Simulation summary

The (001) surface of monoclinic ordered Ge0.5Si0.5O2 [P21, no. 4] (film 14.1 angstroms in thickness) was studied in GGA-PBEsol, where its mean distance to the nearest neighbour equals 1.647 Å, its distance between the film's outermost nuclei equals 13.68 Å and its shortest distance between two atoms equals 1.619 Å.
Within r²SCAN, the (11-20) surface of rhombohedral NbSi3C4 [R3m, no. 160] (film 4.7 angstroms in thickness) is found to have a mean distance to the nearest neighbour of 1.847 Å, a distance between the film's outermost nuclei of 3.312 Å and a shortest distance between two atoms of 1.786 Å.
The (11-20) surface of trigonal Ga2Al2N3P [P3m1, no. 156] (film 5.0 angstroms in thickness) was studied in GGA-PBE, where its mean distance to the nearest neighbour equals 1.928 Å, its distance between the film's outermost nuclei equals 4.467 Å and its shortest distance between two atoms equals 1.811 Å.
Within GGA-PBE, the (11-20) surface of trigonal GaBAs2 [P3m1, no. 156] (film 7.4 angstroms in thickness) is found to have a mean distance to the nearest neighbour of 2.196 Å, a distance between the film's outermost nuclei of 6.852 Å and a shortest distance between two atoms of 1.994 Å.